Hf4AuGeN2 (P-6m2), Ga_Au center, on 1 of 4 sublattice sites | DFT-LDA (remark: doubtful: it includes the strain energy of another functional's geometry) | substitution energy: 0.0 eV
orthorhombic calcium titanium oxide, Bi_Ti center, on 1 of 8 sublattice sites | hybrid DFT (HSE06) (remark: doubtful: it includes the strain energy of another functional's geometry) | substitution energy: 9.0 eV
Co2NiAg (P4/mmm), Fe_Ni center, on 1 of 8 sublattice sites | DFT (r2SCAN) | substitution energy: -0.3 eV
Cu2ZnSnSSe3 (P1), P substituting for S, 1 in 4 | SevenNet-l3i5 (machine-learned potential) | substitution energy: 0.9 eV